Calculated properties

gaseous SO3, name: sulfur trioxide by binary-encounter-Bethe (BEB) theory on G0W0 levels//ωB97X-D3(BJ) (remark: not checked against measurements) => electron-impact ionization rate coefficient (Maxwellian electrons, kT = 2 eV) 2.7e-17 m³/s, electron-impact ionization rate coefficient (Maxwellian electrons, kT = 3 eV) 3.9e-16 m³/s, electron-impact ionization rate coefficient (Maxwellian electrons, kT = 5 eV) 4.1e-15 m³/s, electron-impact ionization rate coefficient (Maxwellian electrons, kT = 10 eV) 3e-14 m³/s
non-crystalline SiCN hydrogenated to 21 at.% H (cell formula Si46N32C26H28), reaction Si-H + H2 → Si-H + H2 of one molecule with one Si-H bond, r(Si–H) = 1.47 Å, one bond selected for low ETS, attacked Si CN = 1 (H) + 2 (N) + 1 (C), leaving H CN = 1 (Si) by rev-vdW-DF2 on r²SCAN+rVV10 geometries (remark: not checked against measurements; the glass is a bond-switching model; this glass's gap and easiest reactions may be those of defects) => energy of the molecule beside the bond before it reacts (relative to the free gas and the empty glass) 0.88 eV
amorphous ternary oxide containing gallium and zinc in a mole ratio of 2 to 1, O atom (neighbours Ga at 1.82 Å (which has 4 O), Ga at 1.94 Å (4 O), Ga at 1.95 Å (4 O); 1.69 Å from the defect) at an O vacancy (charge +2; the missing O was bonded to 2 Ga and 1 Zn; nearest metals Ga at 1.9 Å, Ga at 2.1 Å, Zn at 2.5 Å, Ga at 3.4 Å and Ga at 3.5 Å) by r2SCAN meta-GGA (remark: not checked against measurements; a learned potential made the glass; without the cell's charged background, about 0.2 eV higher per unit of positive charge; with the core hole its sign may differ) => initial-state O 1s binding-energy shift (relative to its element's mean in the defect-free film) 1.25 eV, initial-state O 1s binding-energy shift (relative to the same atom without the defect) 1.43 eV
the reaction CH2CHO* + O* → CH2CO* + OH* on Pt(111) by r²SCAN+rVV10//rev-vdW-DF2 (remark: not checked against measurements) => reaction energy (each species adsorbed separately) -0.59 eV
a shorted capacitor of wurtzite Al0.86B0.14N (0001) between Si-ended CoSi2(111) electrodes, 8 cation planes thick, ordered alloy with zigzag chains of the rarer cation, fluorite-type CoSi2 strained to fit the film, abrupt single-domain model by PBEsol with a finer k-mesh on r²SCAN+rVV10 geometries (remark: the same calculation in HSE06 missed its lab check; the electrode is strained by up to 7.1%; an electrode reconstructed) => electron barrier (interface that the polarization points away from) 2.31 eV, electron barrier (interface that the polarization points toward) 2.55 eV, hole barrier (interface that the polarization points away from) 2.17 eV, hole barrier (interface that the polarization points toward) 1.93 eV
cubic zinc telluride, point defect Sb_Zn, total magnetization (μB): 0 for q = +1, 1 for q = 0 by r2SCAN meta-GGA (remark: such values missed their lab check) => relaxation energy (charge +1, from the geometry of charge 0) 0.62 eV, relaxation energy (charge 0, from the geometry of charge +1) 0.72 eV
reaction cyclo[CH2CH2CH2CH2CH]* → cyclo[CH2CH2CH2CHCH]* + H* on Mo/N-terminated β-Mo2N(001) by RPBE//rev-vdW-DF2 => activation barrier from the adsorbed reactant 0.65 eV
silicon dangling bond back-bonded to three carbon atoms near the interface of SiO2 on the polar basal faces of 4H-SiC (model #3), 0.6 Å into the 4H-SiC from interface 1, the Si face, (0001), of 4H-SiC against SiO2, total charge -1, reaction: Si-H + H in a bond of the channel → bare Si + H2 by r2SCAN meta-GGA (remark: one path at one site in one model; the bonds that change differ from those named; the same calculation in HSE06 missed its lab check) => energy of the initial state relative to the neutral dangling bond alone, H2 in the gas and an electron at the conduction edge of 4H-SiC -0.86 eV, energy of the transition state relative to the neutral dangling bond alone, H2 in the gas and an electron at the conduction edge of 4H-SiC 0.69 eV, energy of the final state relative to the neutral dangling bond alone, H2 in the gas and an electron at the conduction edge of 4H-SiC -0.22 eV